DFT results

Task: estimate the r2SCAN+rVV10 result for TlAsP2Se6 in P21, no. 4.
Answer: principal EFG component Vzz at the Tl site -4.20 ×10²¹ V/m², asymmetry parameter of the electric field gradient at Tl 0.33, principal EFG component Vzz at the As site -10.9 ×10²¹ V/m², asymmetry parameter of the electric field gradient at As 0.08, magnitude of e²qQ/h at the As site 82.0 MHz and max. NQR freq. (As) 41.0 MHz

Q: What does DFT-r2SCAN give for Sc4GeS3 in I4/mmm, no. 139?
A: The bulk modulus K is 98 GPa.

Q: What does DFT-HSE06 give for RbSc(SeO3)(SeO4) in R-3m, no. 166?
A: The calculated Eg^dir is 5.75 eV and the calculated band gap including spin-orbit coupling is 5.55 eV.

Task: estimate the DFT-r2SCAN result for Ba3MgIr2O9 in P-3m1.
Answer: stiffness coefficient c11 265 GPa, stiffness coefficient c12 95.3 GPa, stiffness coefficient c13 89.1 GPa, stiffness coefficient c33 272 GPa, stiffness coefficient c44 78.3 GPa and stiffness coefficient c14 8.8 GPa

Task: estimate the DFT-r2SCAN result for V8Fe in I4/mmm, no. 139.
Answer: slope of ln(magnetic moment) vs. ln(volume) 5.86 and bulk modulus (K) 170 GPa

Q: What does DFT-r2SCAN give for TlLu(SeO4)2 in P-3m1?
A: The valence-band hole effective mass within the ab plane is 14 mₑ and the hole mass parallel to the c-axis is 8.5 mₑ.

Q: What does DFT-r2SCAN give for Sr3Ni2Si3 in Cmcm, no. 63?
A: The plasma frequency is 3.08 eV, the root-mean-square Fermi velocity is 3.76 ×10⁵ m/s, the bulk resistivity × electron mean free path is 21.3 ×10⁻¹⁶ Ω m², the minimum unscreened plasma frequency is 1.51 eV, the maximum plasma energy ħω_p is 4.15 eV and the product of bulk resistivity and mean free path (ρ0λ) along the optimal axis is 11.9 ×10⁻¹⁶ Ω m².

Q: What does r2SCAN+rVV10 give for CuMoTeO6 in P21212, no. 18?
A: The hole effective mass along the b axis is 2.5 mₑ, the hole effective mass along the a axis is 7.0 mₑ and the hole mass parallel to the c-axis is 30 mₑ.

Task: estimate the DFT-r2SCAN result for SrRhSn2 in Cmcm, no. 63.
Answer: average interband ε₂ between 800 and 2500 nm 24

Q: What does r2SCAN+U give for SrNi2Fe(PO4)3 in Imma, no. 74?
A: The stiffness coefficient c44 is 51.8 GPa, the stiffness coefficient c55 is 66.4 GPa and the stiffness coefficient c66 is 58.6 GPa.

Task: estimate the DFT-r2SCAN result for La2ZrNi9 in R-3m, no. 166.
Answer: unscreened intraband plasma energy 2.52 eV, lowest-energy plasmon 11.02 eV, −ε1/ε2 at 633 nm 0.17, solar energy absorption of an opaque layer 38 %, daylight transmission at 10 nm thickness 20 % and width of the photon-energy range with hyperbolic dispersion 0.00 eV

Task: estimate the DFT-r2SCAN result for Ba4LaIn5 in P4/mmm.
Answer: DOS(EF) 0.57 per eV per atom